DFT results

We ran transition-state theory on RPBE//r²SCAN+rVV10 on the reaction PH3(g) + H* → PH2* + H2(g) (exchange with a surface group; the two bonds swap partners) at a surface Si atom on H/Si(111) (1.15 nm² cell) (remark: not checked against measurements) and found that its log10 of the rate of crossing the barrier in s⁻¹ (from the gas at 1 Torr, per free site, 400 °C) is -14.3, its log10 of the rate of crossing the barrier in s⁻¹ (from the gas at 1 Torr, per free site, 600 °C) is -10.3, its log10 of the rate of crossing the barrier in s⁻¹ (from the gas at 1 Torr, per free site, 800 °C) is -7.7 and its log10 of the rate of crossing the barrier in s⁻¹ (from the gas at 1 Torr, per free site, 1000 °C) is -5.9.

When the etch step (*O)3SiF + H2O(g) → (*O)2SiF(OH) + *OH (H2O breaking the Si-O back bond) on amorphous SiO2 surface bearing 4.1 OH per square nanometre (at a site where one Si atom starts bonded to F at 1.59, O at 1.60, O at 1.63, O at 1.63 Å, 1.45 nm² cell) is calculated with transition-state theory on r²SCAN+rVV10 (remark: this method missed its lab check on barriers; one patch of a glass that a learned potential made; one site of one small amorphous model; the reference surface relaxed to a lower form; the surface is metastable, as it has a lower form), the log10 of the rate of crossing the barrier in s⁻¹ (from the gas at 1 Torr, per free site, 250 °C) is -5.3, the log10 of the rate of crossing the barrier in s⁻¹ (from the gas at 1 Torr, per free site, 600 °C) is -2.5, the log10 of the rate constant of crossing the barrier in s⁻¹ (from the adsorbed state, 25 °C) is -11.7, the log10 of the rate constant of crossing the barrier in s⁻¹ (from the adsorbed state, 250 °C) is -1.7 and the log10 of the rate constant of crossing the barrier in s⁻¹ (from the adsorbed state, 600 °C) is 3.6.

When the reaction NH3(g) → NH2* + H* (dissociative adsorption; NH2 goes to the Si atom and H to the Ge atom) at the two atoms of one dimer (bare Si and bare Ge) on otherwise H-terminated Si(001)-(2×1) (2.36 nm² cell) is calculated with transition-state theory on ωB97M-V//r²SCAN+rVV10 with a CCSD(T) cluster correction (remark: r2SCAN+rVV10 missed its lab check on barriers), the log10 of the rate of crossing the barrier in s⁻¹ (from the gas at 1 Torr, per free site, 600 °C) is 4.4, the log10 of the rate of crossing the barrier in s⁻¹ (from the gas at 1 Torr, per free site, 800 °C) is 4.1, the log10 of the rate of crossing the barrier in s⁻¹ (from the gas at 1 Torr, per free site, 1000 °C) is 3.9, the log10 of the rate constant of crossing the barrier in s⁻¹ (from the adsorbed state, 400 °C) is 5.7, the log10 of the rate constant of crossing the barrier in s⁻¹ (from the adsorbed state, 600 °C) is 7.3 and the log10 of the rate constant of crossing the barrier in s⁻¹ (from the adsorbed state, 800 °C) is 8.3.